cubic ordered Mg$_{0.75}$Cd$_{0.25}$Te (space group P$\bar{4}$3m), Sb incorporated on the Cd sublattice, atomically ordered alloy / DD-RSH-CAM / shortest Sb–Te bond length, q = 0: 2.95 Å / Sb off-site displacement, q = 0: 0.82 Å / shortest Sb–Te bond length, q = -1: 2.97 Å / Sb off-site displacement, q = -1: 1.07 Å / shortest Sb–Te bond length, q = -2: 2.93 Å / Sb off-site displacement, q = -2: 1.67 Å
hydroxylated m-HfO$_{2}$($\bar{1}$11), OH_t = 2.3 nm⁻² and OH_br = 2.3 nm⁻² (t = terminal, br = bridging), reaction O-H* + Sb(OEt)3 → O-Sb(OEt)2* + EtOH (first ligand exchange), A = 1.31 nm² per surface cell / r2SCAN+rVV10 (remark: crowded by its periodic images; other bonds change too; the saddle may be that of another motion) / ZPE shift of the forward reaction barrier, from the adsorbed state: -0.02 eV / zero-point vibrational energy (ZPVE) correction to the TS energy, relative to the separated reactants: 0.01 eV
MgO(111) (hydroxylated, bridging OH: 13.1 nm⁻²), C atom (in C6H18HfN3; bonded to 3 H and N; one of 6 alike) of the adsorbed product of the step O-H* + Hf(NMe2)4 → O-Hf(NMe2)3* + HNMe2, adsorbed at a surface density of 1.09 × 10¹⁴ per cm² / r2SCAN ΔSCF on r2SCAN+rVV10 geometries (remark: not checked against measurements; the product may have lower forms) / core-level C 1s binding-energy shift relative to C bonded to 3 H and N in gaseous Hf(NMe2)4, a mean over 8 such atoms: -2.70 eV / initial-state component of the C 1s core-level shift (CLS) with respect to C bonded to 3 H and N in the free Hf(NMe2)4 molecule, averaged over the 8 such atoms: -1.79 eV / C 1s core-level shift, final-state (screening) term, referenced to the average over 8 C bound to 3 H and N in gaseous TDMAH: -0.91 eV
amorphous 2:1:2 indium-gallium-zinc oxide, Zn atom (bonded to 4 O; 3.64 Å from the defect) at an O vacancy with one H 2.1 Å away (charge -1; as H on metal; the missing O was bonded to 3 In and 1 Zn; the metals nearest to the vacant site are Zn at 1.7 Å, In at 1.7 Å, In at 2.1 Å, In at 2.6 Å and Zn at 3.6 Å) / HSE06 on r2SCAN geometries (remark: such values missed their lab check; a learned potential made the glass; it may ionize in a larger cell; metals trap two of the electrons, and in HSE06 such forms are almost never as stable as charge +1) / zinc-67 quadrupolar coupling C_Q: 18.7 MHz
4H-SiC, Mg incorporated on the Si sublattice complexed with Mg incorporated on the Si sublattice, 4H polytype, charge +1, spin 5/2, on the hexagonal site of Si and the quasi-cubic site of Si, about Cs symmetry, nucleus: C with 3 Si at 1.85 Å and 1 Mg at 2.11 Å, 3.24 Å from the atom with the most spin / DD-PBE0 on HSE06 geometries / ¹³C Fermi contact term a: 6.69 MHz / b(¹³C) (where A∥ = a + 2b): 6.94 MHz / integrated spin magnetization in the atom's Voronoi volume: 0.378 electrons
gas-phase dissociative electron attachment e⁻ + Nb(tBu)Cl4 → Nb(tBu)Cl3 + Cl⁻ / r2SCAN-D4//ωB97X-D3(BJ) (remark: not checked against measurements) / thermochemical threshold at 0 K: -0.45 eV
elementary step CH$_{3}$CHCH* → CH$_{3}$CCH* + H* at the Si/Ti-terminated (0001) surface of Ti$_{5}$Si$_{3}$ / rev-vdW-DF2 (remark: this method missed its lab check; the program warned about an electronic state; no saddle, as the path falls straight to the products) / E$_{a}$ along the proposed path (from the adsorbed reactant): 0.00 eV
amorphous 1:1:2 indium-gallium-zinc oxide, Zn atom (bonded to 4 O at 1.88 to 2.12 Å), defect-free, melt-quenched sample 7 / r2SCAN (remark: such values missed their lab check; a learned potential made the glass) / zinc-67 quadrupolar coupling C_Q: 24.7 MHz / electric field gradient asymmetry parameter: 0.84
Cl-doped MgZnO$_{2}$ (Pmc2₁), 6.25% Cl_O, 2.6×10²¹ cm⁻³, ordered alloy, periodic array of neutral dopants, site beside 2 Mg and 2 Zn, at the undoped r2SCAN lattice, site symmetry m, no spin-orbit coupling / HSE06 on r2SCAN geometries (remark: this method missed its lab check; another form is close in energy, and other methods may prefer it) / theoretical doped-minus-undoped band gap difference using the host-like band edges: -0.086 eV
an adlayer of Me-amd on Al/Ru-terminated RuAl(110), 1.77 nm² cell, Me-amd: N,N'-dimethylacetamidinate / rev-vdW-DF2 (remark: not checked against measurements) / average formation energy per adsorbate at a coverage of 0.6 nm⁻², relative to gas-phase CH$_{4}$, NH$_{3}$ and H$_{2}$: 2.79 eV / average formation energy per adsorbate at a coverage of 1.1 nm⁻², relative to gas-phase CH$_{4}$, NH$_{3}$ and H$_{2}$: 2.72 eV / average formation energy per adsorbate at a coverage of 1.7 nm⁻², relative to gas-phase CH$_{4}$, NH$_{3}$ and H$_{2}$: 2.68 eV / average formation energy per adsorbate at a coverage of 2.3 nm⁻², relative to gas-phase CH$_{4}$, NH$_{3}$ and H$_{2}$: 2.74 eV / average formation energy per adsorbate at a coverage of 2.8 nm⁻², relative to gas-phase CH$_{4}$, NH$_{3}$ and H$_{2}$: 2.80 eV / average formation energy per adsorbate at a coverage of 3.4 nm⁻², relative to gas-phase CH$_{4}$, NH$_{3}$ and H$_{2}$: 2.94 eV
h-BN (space group P6$_{3}$/mmc), Mg incorporated on the B sublattice complexed with antisite B on the N sublattice, at the measured lattice, charge -1, atom: N with 2 B at 1.39 to 1.40 Å and 1 Mg at 1.93 Å, 1.6 Å from the defect / HSE06 ΔSCF on r2SCAN geometries (remark: such values missed their lab check) / N 1s core-level binding energy shift from the defect-free crystal: -2.91 eV
MeCpH on Ir(100), MeCpH: 1-methylcyclopentadiene / optB88-vdW//rev-vdW-DF2 (remark: the same calculation in rev-vdW-DF2 missed its lab check) / adsorption energy (negative values indicate binding): -2.96 eV / ΔE$_{form}$ (ref. CH$_{4}$(g) and H$_{2}$(g)): 3.49 eV
cubic GaSb (space group F$\bar{4}$3m), missing gallium atom in the gallium-terminated core of the 30° Shockley partial, Burgers vector 1/6⟨112⟩, line along ⟨110⟩, glide plane (111), core structure: glide set, with its core atoms paired along the line, one defect per 17.3 Å of line / HSE06 on r2SCAN geometries (remark: the same calculation in r2SCAN missed its lab check in Si; includes the potential of a charged line, which depends on the cell; an electronic state is unsure) / defect–dislocation interaction energy at E$_{F}$ = E$_{g}$/2 above the VBM, attraction counted as positive, charge -1 at the core and -3 in bulk: 1.10 eV / dislocation binding energy of the defect with charge -1, positive if attractive: 1.29 eV
As monovacancy near the interface of HfO$_{2}$-capped, Ga-terminated GaAs(001), 1.8 Å into the GaAs from interface 1, the upper cation-terminated (001) face of GaAs against HfO$_{2}$, site bonded to 4 Ga / TASK (remark: one site in one model; one charge is only metastable; the same calculation in HSE06 missed its lab check) / ε(+3/+1) − E$_{VBM}$, GaAs: -0.19 eV / ε(+2/+1) − E$_{VBM}$, GaAs: -0.46 eV
CHCHCCHCCH* dissociation to CHCCHCCHC* + H* at the (100) surface of rhodium / RPBE//rev-vdW-DF2 (remark: not checked against measurements) / reaction energy with each species adsorbed separately: 0.08 eV
bare alpha-Al$_{2}$O$_{3}$ (0001), O atom (in C11H10Co2O5; bonded to C; one of 5 alike) of the adsorbed product of the step CCTBA → CO* + C11H10Co2O5* (CCTBA dissociates at its Co-C bond), adsorbed at a surface density of 0.73 × 10¹⁴ per cm² / r2SCAN+rVV10 (remark: the product may have lower forms) / bond distance R(O–C): 1.15 Å / perpendicular height above the outermost heavy atom of the adsorbate-free substrate: 2.8 Å